Crystal & Space group & Case & Method & Remark & Formation energy [eV] \\
\hline
Hf2Zr2Se5Te3 & P3m1 & neutral Se vacancy (site 5 of 5), 36-atom cell, from the pure elements & optB88-vdW & doubtful: it includes the strain energy of another functional's geometry & 4.02 \\
MgRhY$_{2}$ & P4/mmm & neutral He interstitial, 32-atom cell, from the pure elements & r²SCAN & - & 1.83 \\
In2GaAl3P6 & Pm & neutral Al vacancy (site 1 of 3), 24-atom cell, from the pure elements & GGA-PBEsol & doubtful & 4.62 \\
GaAl6PAs6 & R3m & neutral Al interstitial, 42-atom cell, from the pure elements & GGA-PBEsol & - & 2.64 \\
PtSTe & C2/m & neutral Pt-on-S antisite, 36-atom cell, from the pure elements & r2SCAN+D3(BJ) & - & 0.68 \\
CsLa$_{2}$O$_{4}$Rb & P$\bar{6}$m2 & neutral missing O atom (site 1 of 2), 32-atom cell, from the pure elements & r2SCAN+D4 & - & 6.87 \\
Sb$_{2}$Se & P$\bar{3}$m1 & neutral missing Se atom (6-fold site), 36-atom cell, Se-rich & r2SCAN+D3(BJ)-ATM+SOC & doubtful: it includes the strain energy of another functional's geometry & 1.87 \\
Fe$_{3}$Ga & Pm$\bar{3}$n & neutral Fe-on-Ga antisite defect, 32-atom cell, Ga-rich & GGA-PBEsol & - & 0.71 \\
Ni$_{9}$Sc$_{2}$Ti & P4/mmm & neutral B interstitial, 48-atom cell, from the pure elements & GGA-PBEsol & - & -2.20 \\
pyrite-type CdSe2 & Pa-3 & neutral Cd vacancy, 24-atom cell, Se-rich & r²SCAN & - & 1.12 \\
SnSi2As4 & P-42m & neutral As-on-Sn antisite, 28-atom cell, from the pure elements & SevenNet-l3i5 (machine-learned potential) & - & 0.31 \\
Al$_{2}$C$_{4}$TaTi$_{5}$ & P$\bar{3}$m1 & neutral missing Ti atom (site 1 of 3), 48-atom cell, from the pure elements & PET-OMat-S (machine-learned potential) & - & 4.39 \\